Simulation summary

RPBE gives the (0001) surface of TaNbSnC (P63/mmc) (slab: large) a ΔE_CO* (RPBE) of 0.00 eV. RPBE predicts that Ca2Ag17 (R-3m) (remark: relaxed again to a volume 8% larger than its try's) has a ΔE_CO* (RPBE) of -0.32 eV. RPBE predicts that the (10-10) surface of RhPb (P6/mmm) has a ΔE_CO* (RPBE) of -1.83 eV. RPBE predicts that the (2 1 1) face of ferrous chromite (FeCr2O4) (I4_1/amd) has a ΔE_CO* (RPBE) of -1.37 eV.